PBEsol+D3(BJ) run on monoclinic Mg3RbCsSiAs4 [P2, monoclinic] (remark: doubtful: it includes the strain energy of another functional's geometry) finished: enthalpy of mixing ΔH_mix from the C222 end members Rb2Mg3SiAs4 and Cs2Mg3SiAs4 = 1.186 meV per atom